| crystal | space group | experiment | method | result |
|---|---|---|---|---|
| orthorhombic NaInOS | Pmm2 | - | HSE | calculated direct band gap 1.427 eV |
| rhombohedral MgGeN2 (magnesium germanium nitride) | R-3m | MgGeN2 (Pna21): density = 4.41 g/cm³ (X-ray density, X-ray powder diffraction) | r²SCAN | cell length a 2.960 angstrom; c-axis lattice parameter 14.86 angstrom; theoretical density 5.518 g cm⁻³; average distance from each atom to its closest neighbor 2.075 angstrom |